First-principles data

* Zn$_5$CdTe$_6$ (P31m): bond-order (force field) Hill shear modulus 21.44 GPa, modulus of elasticity (Hill average) 56.66 GPa, highest Γ-point phonon frequency of the simulation cell 240.8 cm-1, alloy formation enthalpy from the P63mc parent compounds ZnTe and CdTe 0.090 meV atom⁻¹, Voigt-Reuss-Hill Poisson ratio ν$_{VRH}$ 0.322, polycrystalline P-wave velocity 3.727 km/s
* TaNb2AsSb2 (Imm2): DFT-PBEsol Hill shear modulus 66.39 GPa, modulus of elasticity (Hill average) 173.8 GPa, Voigt-Reuss-Hill Poisson ratio ν$_{VRH}$ 0.309, polycrystalline P-wave velocity 4.979 km/s, v$_t$ (polycrystal) 2.618 km/s, elastic Debye temperature θ$_D$ 323.4 K
* BaB$_2$SiO$_6$ (R-3): PET-MAD-S 1.6 (machine-learned potential) Hill shear modulus 56.09 GPa, modulus of elasticity (Hill average) 146.7 GPa, c$_{11}$ 323.2 GPa, c$_{12}$ 73.01 GPa, c$_{13}$ 92.99 GPa, c$_{33}$ 116.9 GPa
* Cu$_2$CdSnSe$_2$Te$_2$ (Fmm2): PET-OMat-S (machine-learned potential) Hill shear modulus 18.53 GPa, modulus of elasticity (Hill average) 49.20 GPa, Voigt-Reuss-Hill Poisson ratio ν$_{VRH}$ 0.328, polycrystalline P-wave velocity 3.563 km/s, v$_t$ (polycrystal) 1.804 km/s, elastic Debye temperature θ$_D$ 198.0 K
* CdP2 (Pna21): DFT-r2SCAN Hill shear modulus 30.47 GPa, modulus of elasticity (Hill average) 78.70 GPa, Voigt-Reuss-Hill Poisson ratio ν$_{VRH}$ 0.291, polycrystalline P-wave velocity 5.003 km/s, v$_t$ (polycrystal) 2.715 km/s
* Ba$_2$SnF$_6$ (Immm): SevenNet-0 (machine-learned potential) Hill shear modulus 19.66 GPa, modulus of elasticity (Hill average) 53.24 GPa, Voigt-Reuss-Hill Poisson ratio ν$_{VRH}$ 0.354, polycrystalline P-wave velocity 4.242 km/s, v$_t$ (polycrystal) 2.018 km/s, elastic Debye temperature θ$_D$ 251.6 K
* Hg$_4$SeSPo$_2$ (I-4): DFT-PBEsol Hill shear modulus 11.85 GPa, modulus of elasticity (Hill average) 32.67 GPa, c$_{11}$ 54.28 GPa, c$_{12}$ 40.41 GPa, c$_{13}$ 40.26 GPa, c$_{33}$ 53.37 GPa
* Sc$_4$AgAl$_3$ (Pmmm): PET-OMAD-S (machine-learned potential) Hill shear modulus 32.91 GPa, modulus of elasticity (Hill average) 86.30 GPa, Voigt-Reuss-Hill Poisson ratio ν$_{VRH}$ 0.311, polycrystalline P-wave velocity 5.455 km/s, v$_t$ (polycrystal) 2.857 km/s, elastic Debye temperature θ$_D$ 356.7 K
* Ta2Nb5 (I4/mmm): PET-OMAD-S (machine-learned potential) Hill shear modulus 21.90 GPa, modulus of elasticity (Hill average) 62.74 GPa, c$_{11}$ 195.2 GPa, c$_{12}$ 134.2 GPa, c$_{13}$ 135.0 GPa, c$_{33}$ 197.4 GPa
* AuIrO$_2$ (P6$_3$/mmc): DFT-PBEsol Hill shear modulus 45.10 GPa, modulus of elasticity (Hill average) 125.8 GPa, c$_{11}$ 265.0 GPa, c$_{12}$ 139.5 GPa, c$_{13}$ 171.0 GPa
* In$_4$Pd$_4$BiSb$_3$ (P-43m): MACE-MPA-0 (machine-learned potential) Hill shear modulus 17.29 GPa, modulus of elasticity (Hill average) 47.70 GPa, c$_{11}$ 98.44 GPa, c$_{12}$ 50.05 GPa, c$_{44}$ 13.77 GPa, Voigt-Reuss-Hill Poisson ratio ν$_{VRH}$ 0.380
* Ag$_2$CO$_3$ (disilver carbonate) (P2$_1$/m), at 8 GPa: DFT-r2SCAN Hill shear modulus 25.20 GPa, modulus of elasticity (Hill average) 70.71 GPa, Voigt-Reuss-Hill Poisson ratio ν$_{VRH}$ 0.403, polycrystalline P-wave velocity 4.768 km/s, v$_t$ (polycrystal) 1.924 km/s
* Cu2ZrS3 (C2/m): PET-OMAD-S+D3(BJ) (machine-learned potential) Hill shear modulus 28.15 GPa, modulus of elasticity (Hill average) 74.41 GPa, Voigt-Reuss-Hill Poisson ratio ν$_{VRH}$ 0.322, polycrystalline P-wave velocity 4.575 km/s, v$_t$ (polycrystal) 2.345 km/s, elastic Debye temperature θ$_D$ 304.1 K
* SrSnAs (Cmcm): PET-OMat-S (machine-learned potential) Hill shear modulus 16.35 GPa, modulus of elasticity (Hill average) 41.49 GPa, Voigt-Reuss-Hill Poisson ratio ν$_{VRH}$ 0.269, polycrystalline P-wave velocity 3.128 km/s, v$_t$ (polycrystal) 1.759 km/s, elastic Debye temperature θ$_D$ 188.7 K
* B3N2P (I-4m2): GFN1-xTB (tight binding) Hill shear modulus 231.2 GPa, modulus of elasticity (Hill average) 542.7 GPa, c$_{11}$ 621.3 GPa, c$_{12}$ 54.79 GPa, c$_{13}$ 151.3 GPa
* ZrRuSi (Pnma): DFT-PBEsol Hill shear modulus 82.33 GPa, modulus of elasticity (Hill average) 216.7 GPa, Voigt-Reuss-Hill Poisson ratio ν$_{VRH}$ 0.316, polycrystalline P-wave velocity 6.302 km/s, v$_t$ (polycrystal) 3.268 km/s, elastic Debye temperature θ$_D$ 433.8 K
* Ti$_2$Sn$_3$S$_7$Se$_3$ (P3m1): rVV10 Hill shear modulus 20.51 GPa, modulus of elasticity (Hill average) 52.03 GPa, c$_{11}$ 114.8 GPa, c$_{12}$ 33.30 GPa, c$_{13}$ 15.34 GPa, c$_{33}$ 36.72 GPa
* TiAuZnGa (Pmmm): PET-OMat-S (machine-learned potential) Hill shear modulus 44.22 GPa, modulus of elasticity (Hill average) 117.4 GPa, Voigt-Reuss-Hill Poisson ratio ν$_{VRH}$ 0.328, polycrystalline P-wave velocity 4.197 km/s, v$_t$ (polycrystal) 2.124 km/s, elastic Debye temperature θ$_D$ 280.8 K
* BaCdS$_2$ (R-3m): PET-OMat-S (machine-learned potential) Hill shear modulus 4.38 GPa, modulus of elasticity (Hill average) 12.40 GPa, c$_{11}$ 29.73 GPa, c$_{12}$ 16.61 GPa, c$_{13}$ 20.72 GPa, c$_{33}$ 65.05 GPa
* In$_3$BP$_4$ (R3m): PET-MAD-S 1.6 (machine-learned potential) Hill shear modulus 29.83 GPa, modulus of elasticity (Hill average) 79.17 GPa, c$_{11}$ 105.6 GPa, c$_{12}$ 62.64 GPa, c$_{13}$ 45.74 GPa, c$_{33}$ 175.4 GPa
* In5Ga2Sb3As4 (R3m): PET-OMAD-S (machine-learned potential) Hill shear modulus 23.17 GPa, modulus of elasticity (Hill average) 60.06 GPa, c$_{11}$ 82.70 GPa, c$_{12}$ 32.46 GPa, c$_{13}$ 29.39 GPa, c$_{33}$ 94.95 GPa
* ScGaAl$_2$N$_4$ (P-42m): MACE-MPA-0 (machine-learned potential) Hill shear modulus 84.42 GPa, modulus of elasticity (Hill average) 218.0 GPa, c$_{11}$ 230.0 GPa, c$_{12}$ 142.2 GPa, c$_{13}$ 140.6 GPa, c$_{33}$ 260.9 GPa
* Be$_3$CdTe$_4$ (Cm): PET-OMAD-S (machine-learned potential) Hill shear modulus 27.05 GPa, modulus of elasticity (Hill average) 69.32 GPa, highest Γ-point phonon frequency of the simulation cell 478.7 cm-1, alloy formation enthalpy from the P63mc parent compounds CdTe and BeTe 61.24 meV atom⁻¹, Voigt-Reuss-Hill Poisson ratio ν$_{VRH}$ 0.281, polycrystalline P-wave velocity 4.056 km/s
* AlIn$_2$GaO$_4$F$_4$ (Cm): DFT-r2SCAN Hill shear modulus 30.06 GPa, modulus of elasticity (Hill average) 83.51 GPa, highest Γ-point phonon frequency of the simulation cell 763.8 cm-1, Voigt-Reuss-Hill Poisson ratio ν$_{VRH}$ 0.389, polycrystalline P-wave velocity 5.850 km/s, v$_t$ (polycrystal) 2.492 km/s